DFT results

Crystal	System	Method	Distance from the midplane of the sheet [angstrom]	Bader effective charge of H [e]	Magnetic moment in the PAW sphere of H [μB]	Minimum guest-to-sheet hydrogen–carbon distance r_min [angstrom]	Maximum atomic displacement Δr_max within the membrane [angstrom]	Total spin magnetic moment [μB]
one H atom on free-standing graphene with a six-atom hole (one ring) whose 6 rim atoms each carry one H	at its landing site	r²SCAN+rVV10	0.87	0.03	0.02	1.10	0.90	1